ordered NiSi0.25Ge0.75 (I4mm) by DFT-LDA -> density of states within about 0.2 eV of the Fermi level 0.320 states/eV per atom
CuGeAl2S5 (P3m1) by SCAN (remark: doubtful) -> density of states within about 0.2 eV of the Fermi level 0.343 states/eV per atom